DFT results

| formula | space group | theory | result |
|---|---|---|---|
| tetragonal Cr<sub>7</sub>Ge | No. 123 | DFT-r2SCAN | E<sub>f</sub> 0.07 eV/atom |
| monoclinic ZnFeO(PO<sub>4</sub>) | No. 15 | r2SCAN+U | G 69 GPa; elastic modulus 181 GPa |